Task: estimate the optB88-vdW//rev-vdW-DF2 result for the reaction WO2F2* → WO2F* + F* on Si-terminated tetragonal WSi2(112) precovered with 4.8 O per nm² (1.24 nm² cell) (remark: the same calculation in rev-vdW-DF2 missed its lab check on clean surfaces' barriers; the barrier may be too high, as the path starts above the reactants' lowest state; the saddle has no imaginary mode on a rigid slab; the surface itself rearranges).
Answer: difference in gas-referenced transition-state energy between the covered and clean surfaces (covered − clean) -0.31 eV

Q: What does GGA-PBEsol give for Co_2 on H-terminated α-cristobalite SiO2(101) (Si-H density 4.9 nm⁻²) (putative global minimum, unreacted with the surface) (remark: the same calculation in r2SCAN+rVV10 missed its lab check; rests on an intact structure that is metastable against reacting with the surface; a cluster reacted with the surface in this method; the flat form may be barely stable, or a saddle)?
A: The binding energy per atom relative to isolated adatoms (positive = bound) is 1.73 eV, the single-atom removal energy, referenced to an isolated adatom on the surface is 3.46 eV, the formation energy per metal atom (reference: bulk metal) is 3.67 eV and the binding energy per atom relative to free atoms (positive = bound) is 2.15 eV.

Task: estimate the transition-state theory on r²SCAN+rVV10 result for Al/GaAs(110) (single adatom, bare surface) (remark: this method missed its lab check on barriers).
Answer: surface-diffusion hop rate per path, second-lowest-barrier direction, 25 °C 3.0 s⁻¹, surface-diffusion hop rate per path, second-lowest-barrier direction, 100 °C 850 s⁻¹, surface-diffusion hop rate per path, second-lowest-barrier direction, 250 °C 520000 s⁻¹ and surface-diffusion hop rate per path, second-lowest-barrier direction, 400 °C 1.8e+07 s⁻¹

Q: What does r²SCAN give for wurtzite CdSe (P63mc) with Al on 2.78% of the Cd sites (4.9×10²⁰ cm⁻³) (periodic array of neutral dopants, at the undoped r2SCAN+rVV10 lattice, no spin-orbit coupling) (remark: the same calculation in HSE06 missed its lab check)?
A: The Drude effective mass in the c direction of the dopant-free host with the same number of electrons in rigid bands is 0.311 m₀ and the optical effective mass normal to c of the undoped host at the same electron density in the rigid-band approximation is 0.345 m₀.

Q: What does harmonic transition-state theory on optB88-vdW//rev-vdW-DF2 give for the surface reaction NH3* + F* ⟶ NH2* + HF* on the Al/Ru-terminated RuAl(110) slab (remark: the same calculation in rev-vdW-DF2 missed its lab check on barriers)?
A: The common logarithm of the rate constant of the forward reaction in s⁻¹ per site, at 200 °C and unit coverages is -1.2, the common logarithm of the rate constant of the forward reaction in s⁻¹ per site, at 300 °C and unit coverages is 1.0, the common logarithm of the rate constant of the forward reaction in s⁻¹ per site, at 400 °C and unit coverages is 2.6 and the common logarithm of the rate constant of the back reaction in s⁻¹ per site, at 300 °C and unit coverages is 10.3.

Q: What does DD-PBE0 on HSE06 geometries give for the S_C-O_i associate in 4H-SiC (4H polytype, charge +1, spin 1/2, on the quasi-cubic site of C, about C1 symmetry, nucleus: C with 4 Si at 1.86 to 1.90 Å, 2.73 Å from the atom with the most spin) (remark: this charge is never the stable one)?
A: The A_iso(¹³C) is 30.0 MHz, the dipolar ¹³C hyperfine coupling constant T (A∥ = a_iso + 2T) is 5.87 MHz and the net spin within the atom's Voronoi cell is 0.056 electrons.

Q: What does optB88-vdW//rev-vdW-DF2 give for the reaction cyclo[CCCHCHCHCH]* → cyclo[CCCCHCHCH]* + H* on Rh(100) (remark: not checked against measurements)?
A: The reaction energy with each species adsorbed separately is 1.22 eV.

Q: What does r²SCAN+rVV10//rev-vdW-DF2 give for the SiH2Cl2* → SiHCl2* + H* step on Si-terminated NiSi2(111) at a CH2CHCH2 precoverage of 5.2 nm⁻² (supercell area of 1.15 nm²) (remark: the same calculation in rev-vdW-DF2 missed its lab check on clean surfaces' barriers; the layer has a lower arrangement that the search missed; the barrier may be too high, as the path starts above the reactants' lowest state; the surface itself rearranges; the layer rearranges into a higher form than its reference, and a lower one may exist; the search may have missed a lower arrangement of the layer)?
A: The ETS relative to the gas-phase reactant is 1.33 eV and the difference in gas-referenced transition-state energy between the covered and clean surfaces (covered − clean) is 1.14 eV.

Q: What does r²SCAN give for interstitial K in B-Nb2O5 in C2/c (remark: a lower state may be missing)?
A: The number of unpaired spins in charge state +1 is 0.0 and the number of unpaired spins in charge state 0 is 1.

Task: estimate the PBEsol on HSE06 geometries result for the Al_Si-Ti_Hf associate in zircon-type HfSiO4 (charge 0, spin 1/2, about Cs symmetry, nucleus: O with 1 Si at 1.63 Å, 1 Hf at 2.10 Å and 1 Ti at 2.26 Å, 2.7 Å from the atom with the most spin, mean of 2 alike).
Answer: isotropic hyperfine interaction with the oxygen-17 nucleus -3.40 MHz, ¹⁷O anisotropic hfi parameter (A∥ − a)/2 -7.20 MHz, oxygen-17 quadrupole coupling constant (QCC) 2.41 MHz and net spin within the atom's Voronoi cell 0.044 electrons

Q: What does r²SCAN give for a Zn atom (neighbours O at 1.92, 1.93 and 1.94 Å; H at 1.76 Å; nearest metal Zn at 3.12 Å; 1.76 Å from the defect) at an O vacancy holding two H (charge +2; as one H on metal and a hydroxyl; the missing O was bonded to 2 In, 1 Ga and 1 Zn; nearest metals Zn at 2.0 Å, In at 2.2 Å, In at 2.3 Å, Ga at 2.5 Å and In at 3.4 Å) in a-InGaZnO (In:Ga:Zn = 1:2:1) (remark: such values missed their lab check; a learned potential made the glass)?
A: The ⁶⁷Zn quadrupole coupling C_Q (eQV_zz/h) is 18.5 MHz and the EFG asymmetry parameter η is 0.49.

Task: estimate the PBEsol on r²SCAN geometries result for an added Be atom in a-Ni50Zr50 (geometry-optimized from the largest cavities, site average) (remark: the same calculation in r2SCAN missed its lab check; a learned potential made the glass; other atoms move most in some hops; single hops understate the barrier to diffusion).
Answer: lowest barrier for a single hop 0.64 eV

Q: What does HSE06 on r²SCAN+rVV10 geometries give for wurtzite Al0.75Sc0.25N co-doped with Mg (8.33% of cation sites) and Hf (8.33% of cation sites) (stress-free, single Al28Sc12Hf4Mg4N48 special quasirandom structure, collective polarization reversal through the hexagonal-BN-like intermediate) (remark: not checked against measurements)?
A: The polarisation switching barrier is 50.6 meV per formula unit.

Task: estimate the ωB97X-D3(BJ) result for gaseous triplet CuH(hfac)I (hfac: hexafluoroacetylacetonate) (remark: a species has a lower, rearranged form; a species is a high-lying triplet, not what would really form).
Answer: dipole moment μ 2.13 D

Task: estimate the optB88-vdW on rev-vdW-DF2 geometries result for an ordered monolayer of the thiol C10H5F17S (R-SH → RS* + ½ H2, R = 1H,1H,2H,2H-perfluorodecyl) on pristine (110) facet of Cu (areal density 2.79 nm⁻², 1-molecule supercell) (remark: not checked against measurements; noisy by about 0.05 eV).
Answer: surface work function prior to functionalisation 4.79 eV

Task: estimate the r²SCAN result for As_Ga in CuAu-I ordered InGaAs2 (spin-polarized, total moment 0 μB at charge state +2 and 1 μB at charge state +1) (remark: such values missed their lab check).
Answer: Franck–Condon relaxation energy in charge state +2 after a vertical transition from charge state +1 0.15 eV, dimensionless Huang–Rhys coupling constant S for the defect relaxing in charge state +2 from its charge +1 geometry 8.5, effective phonon energy ħΩ in charge state +2, along the +2/+1 configuration coordinate 16 meV, Franck–Condon relaxation energy in charge state +1 after a vertical transition from charge state +2 0.15 eV, dimensionless Huang–Rhys coupling constant S for the defect relaxing in charge state +1 from its charge +2 geometry 8.9 and effective phonon energy ħΩ in charge state +1, along the +2/+1 configuration coordinate 16 meV

Task: estimate the DD-r²SCAN result for the B_Si-C_Si associate in β-Si3N4 in #176 (spin-polarized, total moment 0 μB at charge state -1 and 1 μB at charge state -2) (remark: the pair isn't bound at some charges; such values missed their lab check).
Answer: Franck–Condon relaxation energy in charge state -1 after a vertical transition from charge state -2 1.23 eV, dimensionless Huang–Rhys coupling constant S for the defect relaxing in charge state -1 from its charge -2 geometry 18, effective phonon energy ħΩ in charge state -1, along the -1/-2 configuration coordinate 63 meV, effective phonon energy ħΩ in charge state -2, along the -1/-2 configuration coordinate 45 meV and emission FWHM at 0 K for hole capture in charge state -2 0.44 eV

Q: What does rev-vdW-DF2 give for an ordered monolayer of the phosphonic acid C6H7O3P (R-PO(OH)2 → RPO3H* + ½ H2, R = phenyl) on pristine (111) facet of Pt (areal density 5 nm⁻², 2-molecule supercell) (remark: this kind of calculation missed its lab check; such changes were mostly too negative; includes a rearrangement of the surface)?
A: The Φ_coated − Φ_uncoated is -2.63 eV.

Q: What does RPBE ΔSCF on r²SCAN+rVV10 geometries give for a surface Al atom (bonded to 9 Al, and to O of the adsorbate; 0.1 Å above the adsorbate-free surface's top heavy atom; one of 2 alike) beside reacted CO2 (split into O (on Al) and CO (on Al)) on pristine aluminum (111) substrate (θ = 0.91 nm⁻²) (remark: its lab check passed, but had no case like this; other products may be lower)?
A: The BE(Al 2p3/2) relative to the Fermi edge with single-line experimental calibration is 73.11 eV and the aluminum 2p3/2 core-electron binding energy shift (ΔCEBE) from the same level in the substrate is 0.46 eV.

Q: What does HSE06 ΔSCF on r²SCAN+rVV10 geometries give for a C atom (bonded to 2 H, and to O and 2 Hf of the surface) of intact adsorbed CH2 on OH-terminated amorphous HfO2 (6.7 OH nm⁻²) (θ = 0.84 nm⁻²) (remark: not checked against measurements; one small patch, and a learned potential made the glass; at best metastable, as a reacted form is lower; a bond of the surface opens)?
A: The C 1s core-level shift with respect to C bound to 4 H atoms in gaseous CH4 is -1.86 eV.

Task: estimate the r²SCAN result for a Ga atom (bonded to 5 O at 1.88 to 1.98 Å) in amorphous Ga-Zn oxide (Ga:Zn = 5:1) (defect-free, quenched sample 3) (remark: such values missed their lab check; a learned potential made the glass).
Answer: ⁷¹Ga NMR quadrupolar coupling parameter C_Q 24.6 MHz and EFG asymmetry parameter η 0.51

Task: estimate the HSE result for a vanadium-on-Nb substitution in rhombohedral LiNbO3 in #161 (remark: less sure for a partly filled d or f shell; a charge may not be stable; the carriers may be the host's own; the host's gap is unsure; this method missed its lab check).
Answer: (+4/+3) CTL above the VBM 1.29 eV, (+4/+3) CTL below the CBM 3.84 eV, (+3/+2) CTL above the VBM 1.29 eV and (+3/+2) CTL below the CBM 3.84 eV

Task: estimate the r²SCAN result for the 13 O atoms (those within 4 Å of the defect) at an O vacancy (charge 0; the missing O was bonded to 3 In and 1 Zn; nearest metals In at 1.9 Å, Zn at 1.9 Å, In at 2.1 Å, In at 3.2 Å and Zn at 3.5 Å) in amorphous In-Ga-Zn oxide (In:Ga:Zn = 3:2:1) (remark: not checked against measurements; a learned potential made the glass; it may ionize in a larger cell).
Answer: average initial-state O 1s core-level binding energy shift relative to the same atoms in the defect-free structure 0.01 eV

Task: estimate the r²SCAN+rVV10 result for the etch step ClF(g) → Cl (on the site's neighbour Si and a further Si) + F (on the site's own Si), with the surface's Si-Si parted, and Si-Cl formed (the first reaction of ClF near the Si-Si dimer bond of (*Si)2(*SiCl)SiCl) on silicon (100) surface in the 2×1 reconstruction with one chlorine atom at each end of every dimer (cell area 1.18 nm²) (remark: this method missed its lab check on barriers; a state is metallic, and so sensitive to the k-mesh; another bond may react more easily).
Answer: energy barrier from the adsorbed reactants to the transition state 0.56 eV, ΔETS vs. isolated reactants 0.35 eV and overall barrier height (largest energy of any state relative to any preceding state) 0.56 eV